Calculated properties

## Ga7AlN6As2 in P3m1, No. 156, Zn-for-Ga substitution (Zn_Ga) (site 4 of 7), 1 in 21
DFT-r2SCAN results
density of states within about 0.4 eV of the Fermi level: 0.080 states/eV per atom

## Nb2TiSe6, two-dimensional structure
r2SCAN-L results
density of states within about 0.4 eV of the Fermi level: 0.566 states/eV per atom

## Hg3ZnS4 in P-43m, neutral S vacancy, 32-atom cell, from the pure elements
optB88-vdW results
remark: doubtful: it includes the strain energy of another functional's geometry
formation energy: 1.15 eV

## Cd3SSe2 in Cc, No. 9
DFT-HSE06 results
theoretical widest gap near the Fermi level: 1.646 eV
theoretical gap between filled and empty levels: 1.646 eV

## ordered Hf0.75Ti0.25P in P3m1, No. 156, (11-20) slab, 5.4 Å film
r2SCAN+SOC results
work function: 4.15 eV

## Ag5Cu in P-3m1, (10-10) surface, 12.3 Å film
HSE12s results
remark: doubtful: it includes the strain energy of another functional's geometry
surface energy: 0.82 J/m2

## MgCd6Se3Te4 in R3m, neutral Te vacancy (site 1 of 4), 42-atom cell, from the pure elements
DFT-HSE06 results
formation energy: 2.88 eV

## InGa2Al3Sb6 in Cm, No. 8, Ge-for-Ga substitution (Ge_Ga) (site 2 of 2), 1 in 6
DFT-HSE06 results
remark: doubtful: it includes the strain energy of another functional's geometry
substitution energy: 1.44 eV